Simulation summary

formula & space group & theory & bulk modulus K [GPa] \\
\hline
Ta3V3In2 & #107 & r²SCAN & 155 \\